orthorhombic Sb2Se3 (space group Pnma); rev-vdW-DF2; harmonic mean of the directional hole effective masses 0.438 m_e